First-principles data

Task: estimate the r2SCAN result for a-(Y<sub>2</sub>O<sub>3</sub>)<sub>0.423</sub>(ZrO<sub>2</sub>)<sub>0.462</sub>(Nb<sub>2</sub>O<sub>5</sub>)<sub>0.115</sub> (remark: a learned potential made the glass).
Answer: static dielectric constant ε<sub>0</sub> 20.9

Q: What does r2SCAN give for a-As<sub>35</sub>Sb<sub>31</sub>Se<sub>34</sub> (remark: a learned potential made the glass)?
A: The static dielectric constant ε<sub>0</sub> is 23.5.

Task: estimate the r2SCAN+rVV10 result for a-Al<sub>0.64</sub>Zr<sub>0.29</sub>Si<sub>0.07</sub>O<sub>1.061</sub>N<sub>0.413</sub> (remark: a learned potential made the glass).
Answer: material density 3.851 g/cm^3, Young's modulus (Y) 156 GPa, mean cation coordination number 4.76, mean bond length 1.933 Å and formation energy -2.73 eV atom⁻¹

Q: What does r2SCAN give for amorphous Fe59B20Sc14Ga7 (remark: a learned potential made the glass)?
A: The material density is 6.266 g/cm^3, the average CN is 11.8, the mean bond length is 2.566 Å and the formation energy is -0.0701 eV atom⁻¹.

Q: What does r2SCAN+rVV10 give for a-Si<sub>0.7</sub>Mg<sub>0.3</sub>O<sub>1.016</sub>N<sub>0.456</sub> (remark: a learned potential made the glass)?
A: The material density is 2.797 g/cm^3, the Young's modulus (Y) is 125 GPa, the mean cation coordination number is 4.24, the mean bond length is 1.811 Å and the formation energy is -2.34 eV atom⁻¹.

Q: What does r2SCAN with HSE06's shift give for a-(In<sub>2</sub>O<sub>3</sub>)<sub>0.786</sub>(SiO<sub>2</sub>)<sub>0.214</sub> (remark: a learned potential made the glass)?
A: The n(633 nm) is 2.039.

Q: What does r2SCAN+rVV10 give for a-Y<sub>0.88</sub>Al<sub>0.12</sub>O<sub>0.629</sub>N<sub>0.581</sub> (remark: a learned potential made the glass)?
A: The material density is 4.879 g/cm^3, the Young's modulus (Y) is 107 GPa, the mean cation coordination number is 5.25, the mean bond length is 2.273 Å and the formation energy is -2.64 eV atom⁻¹.

Task: estimate the r2SCAN+rVV10 result for a-Si<sub>57</sub>C<sub>43</sub> (at.%, density 2.564 g/cm³) (remark: a learned potential made the glass).
Answer: Young's modulus (Y) 214 GPa, mean bond length 1.994 Å, formation energy 0.227 eV atom⁻¹ and p -8.2 GPa

Task: estimate the r2SCAN result for Ta<sub>68</sub>W<sub>6</sub>Si<sub>26</sub> amorphous alloy (remark: a learned potential made the glass).
Answer: material density 13.86 g/cm^3, average CN 12.2, mean bond length 2.898 Å and formation energy -0.178 eV atom⁻¹

Q: What does r2SCAN+rVV10 give for a-In<sub>13</sub>Ge<sub>31</sub>Te<sub>33</sub>Se<sub>23</sub> (remark: a learned potential made the glass)?
A: The material density is 5.340 g/cm^3, the Young's modulus (Y) is 27.7 GPa, the average CN is 3.07, the mean bond length is 2.679 Å and the formation energy is -0.158 eV atom⁻¹.

Task: estimate the r2SCAN result for a-(In<sub>2</sub>O<sub>3</sub>)<sub>0.387</sub>(Al<sub>2</sub>O<sub>3</sub>)<sub>0.226</sub>(MgO)<sub>0.194</sub>(SnO<sub>2</sub>)<sub>0.194</sub> (remark: a learned potential made the glass).
Answer: static dielectric constant ε<sub>0</sub> 12.9

Task: estimate the r2SCAN with HSE06's shift result for amorphous Ta82Te18 oxide (remark: a learned potential made the glass).
Answer: theoretical Tauc bandgap E<sub>g</sub> 4.30 eV and n(633 nm) 2.131

Task: estimate the r2SCAN with HSE06's shift result for a-Si<sub>0.93</sub>Zr<sub>0.07</sub>O<sub>0.819</sub>N<sub>0.787</sub> (remark: a learned potential made the glass).
Answer: theoretical Tauc bandgap E<sub>g</sub> 4.00 eV and n(633 nm) 1.838

Task: estimate the r2SCAN result for a-Ge<sub>21</sub>As<sub>5</sub>Se<sub>74</sub> (remark: a learned potential made the glass).
Answer: static dielectric constant ε<sub>0</sub> 8.18

Task: estimate the r2SCAN+rVV10 result for a-(SiO<sub>2</sub>)<sub>0.621</sub>(Al<sub>2</sub>O<sub>3</sub>)<sub>0.242</sub>(MgO)<sub>0.137</sub> (remark: a learned potential made the glass).
Answer: material density 2.594 g/cm^3, Young's modulus (Y) 92.1 GPa, mean cation coordination number 4.22, mean bond length 1.745 Å and formation energy -3.04 eV atom⁻¹

Task: estimate the r2SCAN result for amorphous Zn66Hf25Al9 oxide (remark: a learned potential made the glass).
Answer: static dielectric constant ε<sub>0</sub> 15.6